According to DFT (r2SCAN), the Mössbauer signal from 119Sn nuclei in SnCu5 [C2] has an isomer shift against CaSnO3 or SnO2 (Sn) of 1.47 mm/s.
According to DFT (r2SCAN), the Mössbauer signal from 119Sn nuclei in SnCuNi2 [Pmmn] has an isomer shift against CaSnO3 or SnO2 (Sn) of 1.32 mm/s, a quadrupole splitting (Sn) of -0.18 mm/s, a field gradient Vzz (Sn) of 2.22 ×10²¹ V/m² and a field gradient's asymmetry (Sn) of 0.13.
According to r2SCAN+rVV10, the Mössbauer signal from 119Sn nuclei in SnMgNa2Se4 [C2] has an isomer shift against CaSnO3 or SnO2 (Sn) of 1.54 mm/s, a quadrupole splitting (Sn) of -0.54 mm/s, a field gradient Vzz (Sn) of 6.46 ×10²¹ V/m² and a field gradient's asymmetry (Sn) of 0.32.
According to DFT (r2SCAN), the 119Sn Mössbauer spectrum of Hf2NbSn [P4/mmm] has an isomer shift against CaSnO3 or SnO2 (Sn) of 1.45 mm/s, a quadrupole splitting (Sn) of -0.01 mm/s, a field gradient Vzz (Sn) of 0.136 ×10²¹ V/m² and a field gradient's asymmetry (Sn) of 0.00.
According to DFT (r2SCAN), the 119Sn Mössbauer spectrum of Sc5Ru6Sn [Cmmm] has an isomer shift against CaSnO3 or SnO2 (Sn) of 1.29 mm/s, a quadrupole splitting (Sn) of 0.06 mm/s, a field gradient Vzz (Sn) of -0.62 ×10²¹ V/m² and a field gradient's asymmetry (Sn) of 0.70.
At the DFT (r2SCAN) level, the Mössbauer signal from 119Sn nuclei in SnNi9Hf2 [P4/mmm] shows an isomer shift against CaSnO3 or SnO2 (Sn) of 1.38 mm/s, a quadrupole splitting (Sn) of -0.09 mm/s, a field gradient Vzz (Sn) of 1.03 ×10²¹ V/m² and a field gradient's asymmetry (Sn) of 0.00.
According to DFT (r2SCAN), the Mössbauer signal from 119Sn nuclei in SnAl2Y [P4/mmm] has an isomer shift against CaSnO3 or SnO2 (Sn) of 2.02 mm/s, a quadrupole splitting (Sn) of -1.37 mm/s, a field gradient Vzz (Sn) of 16.6 ×10²¹ V/m² and a field gradient's asymmetry (Sn) of 0.00.
According to r2SCAN+rVV10, the 119Sn Mössbauer spectrum of Sr2BiSnSe5 [Cmc21] has an isomer shift against CaSnO3 or SnO2 (Sn) of 2.48 mm/s, a quadrupole splitting (Sn) of 1.00 mm/s, a field gradient Vzz (Sn) of -10.6 ×10²¹ V/m² and a field gradient's asymmetry (Sn) of 0.94.